compound & space group & case & functional & remark & result \\
\hline
oxygen vacancy near the a-ZrO₂/a-SiO₂ interface & - & 0.3 Å from interface 1 in a-ZrO₂, coordinated by 1 Si and 1 Zr & DFT-r2SCAN & one site in one model; a lower structure may be missing; the same calculation in HSE06 missed its lab check & transition level above valence band of amorphous ZrO2 (+2/0) 2.54 eV \\
gas-phase dissociation Ta(tBu)Cl4⁺ → Ta(tBu)Cl3⁺ (rearranged) + Cl & - & - & ωB97M-V//ωB97X-D3(BJ) & not checked against measurements & dissociation energy at 0 K 1.99 eV \\
TiSi & #62 & F interstitial defect & DFT-PBEsol & not checked against measurements & formation energy relative to that of F's most stable site (extreme Ti-rich limit, where a native defect costs no energy) 2.69 eV; formation energy relative to that of F's most stable site (extreme Si-rich limit, where a native defect costs no energy) 0.64 eV; formation energy relative to that of F's most stable site (chemical potentials midway between their two extremes) 1.02 eV \\
Si(100)-(2×1) with two F atoms per dimer, one at each end & - & N atom (bonded to 2 H and N; donating an H bond to F) of intact adsorbed N2H4, adsorption density 0.85 nm⁻² & HSE06 ΔSCF on r2SCAN+rVV10 geometries & - & core-level N 1s binding energy (from the vacuum level of the adsorbate-free surface, calibrated to one measured line) 406.48 eV \\
CdTe & #216 & intrinsic stacking fault (ISF) on (111), with a periodicity of 53 Å & TASK on r2SCAN geometries & not checked against measurements; a shift away from the gap comes only from the repetition & calculated band gap narrowing -0.005 eV; valence band edge relative to the perfect crystal's 0.003 eV; conduction band edge relative to the perfect crystal's 0.008 eV \\
Nb & Im-3m & free-standing 0.48 nm thick (111) film, 5 atomic layers & PBEsol + non-self-consistent spin-orbit coupling on rescaled r2SCAN geometries & - & density of states at the Fermi level 0.982 states/(eV atom) \\
isolated Rh adatom on clean β-Si₃N₄(0001) & - & - & HSE06+D3(BJ)//r2SCAN+rVV10 & the same calculation in r2SCAN+rVV10 missed its lab check on metal adatoms; the surface is metastable, as it has a lower form & adsorption energy from the free atom (negative if bound) -4.616 eV \\
a free-standing (011) film of 12 cation layers cut from polar orthorhombic (Pca21) Hf0.5Zr0.5O2 & - & polar axis c, Hf and Zr in alternate planes, bare, faces named by its polarization as cut & r2SCAN+rVV10 & this method missed its lab check; the film left that phase as it relaxed, and what it became depends on the search & change from the bulk in the spacing between cation layers 7 and 8 (counted from the polarization's positive face) -24.0 %; change from the bulk in the spacing between cation layers 8 and 9 (counted from the polarization's positive face) 31.4 %; change from the bulk in the spacing between cation layers 9 and 10 (counted from the polarization's positive face) -27.1 %; change from the bulk in the spacing between cation layers 10 and 11 (counted from the polarization's positive face) 38.8 %; change from the bulk in the spacing between cation layers 11 and 12 (counted from the polarization's positive face) -36.0 % \\
4H-SiC & - & Be dopant on a C site, most favourable atomic arrangement for each defect charge & DFT-r2SCAN & the same atoms are lower as another defect; not checked against measurements & relaxation volume (charge -2, Fermi level at the valence band top) 10.9 Å³; relaxation volume (charge -2, Fermi level at the conduction band bottom) 10.2 Å³; slope of the formation energy with tensile biaxial strain in the (001) plane (charge -2, Fermi level at the valence band top) -219 meV/%; slope of the formation energy with tensile strain under uniaxial stress along [100] (charge -2, Fermi level at the valence band top) -88 meV/% \\
a shorted capacitor of wurtzite Al0.67Sc0.33N (0001) between Ti-ended TiN(111) electrodes & - & 8 cation planes thick, ordered alloy with zigzag chains of the rarer cation, rock-salt TiN strained to fit the film, abrupt single-domain model & RPBE on r2SCAN+rVV10 geometries & the same calculation in HSE06 missed its lab check; the electrode is strained by up to 5.6% & electron barrier (interface that the polarization points away from) 0.64 eV; electron barrier (interface that the polarization points toward) 1.62 eV; hole barrier (interface that the polarization points away from) 2.42 eV; hole barrier (interface that the polarization points toward) 1.44 eV \\
a-InZnO (In:Zn = 5:1) & - & In atom (bonded to 5 O at 2.12 to 2.28 Å), no defects, quench #1 & LAK on r2SCAN geometries & such values missed their lab check, which had only other elements; a learned potential made the glass; the sign means little, as η is near 1 & quadrupole coupling C_Q of ¹¹⁵In -182 MHz \\
gas-phase reaction Ir(iPr-amd)(CO)2 + H2 → IrH(CO)2 + HiPr-amd & - & iPr-amd: N,N'-diisopropylacetamidinato & ωB97M-V//PBE0-D3(BJ) & not checked against measurements & reaction enthalpy at 298 K 178.5 kJ/mol; Gibbs energy of reaction at 298 K and 1 bar 155 kJ/mol; Gibbs energy of reaction at 500 K and 1 bar 137 kJ/mol; Gibbs energy of reaction at 700 K and 1 bar 120 kJ/mol \\